First-principles data

LiTaSeS (P63mc)
functional: DFT-r2SCAN
ΔH_f: -1.29 eV/atom

CaGeO3 (I41/a)
functional: DFT-r2SCAN
r2SCAN gap without SOC: 3.43 eV

Sc6PdBi2 (P-62m)
functional: DFT-r2SCAN
number of 3d electrons per scandium atom in filled states: 1.8
Sc 3d-band center vs. E_F (occupied states): -1.61 eV
number of 4d electrons per palladium atom in filled states: 9.2
Pd 4d-band center vs. E_F (occupied states): -3.81 eV
number of 6s electrons per bismuth atom in filled states: 1.7
Bi 6s-band center vs. E_F (occupied states): -11.72 eV

URuB4 (Cmmm)
functional: DFT-r2SCAN
G-modulus: 189 GPa
Young's modulus: 448 GPa
Poisson's coefficient ν: 0.19
ρ: 10.4 g/cm³
incompressibility K: 236 GPa
elastic anisotropy index Aᵁ: 0.14